Computed values

crystal; symmetry; system; theory; remark; result
Si3Ge2Sn (11-20); P3m1; H-terminated 8.1 Å slab; r2SCAN; -; electron affinity χ 3.30 eV
NbTaAsP; Imm2; neutral Ta on the Nb site, 36-atom supercell; vdW-DF-cx; -; DOS near E_F (about ±0.4 eV) 0.227 states/eV per atom
ordered W0.5Mo0.5N; P3m1; -; PET-OMat-S (machine-learned potential); -; "Hill-averaged shear modulus G_H 65.90 GPa; modulus of elasticity (Hill average) 183.2 GPa; C11 337.2 GPa; C12 218.5 GPa; C13 207.9 GPa; C33 629.8 GPa"
cubic ZrCs2I6; -; Cs-site Ba, 12.5% Ba-doped; PBEsol; -; "net magnetic moment of the simulation cell (spin only) 0.999 μ_B; maximum local spin moment 0.223 μ_B"
ScB7N8; Cm; neutral missing N atom (site 4 of 8), 48-atom supercell, elemental reference states; MACE-MPA-0 (machine-learned potential); doubtful: it includes the strain energy of another functional's geometry; formation energy E_f 5.55 eV
NbVO4; Pmn2_1; -; LDA; -; "a 2.914 Å; lattice parameter b 9.303 Å; c 4.633 Å; D_calc 5.496 g cm⁻³; ⟨d_NN⟩ 1.922 Å; mean separation ⟨d⟩ between niobium and its 6 closest neighbors 1.998 Å"
ordered GaSb0.75P0.25; P-43m; Ga-site Cd, 1 out of 16; SevenNet-l3i5 (machine-learned potential); -; energy of substitution 0.11 eV
ordered HfGe0.5Si1.5; C2; -; PET-OMat-S (machine-learned potential); -; average volume per atom 16.7 Å³/atom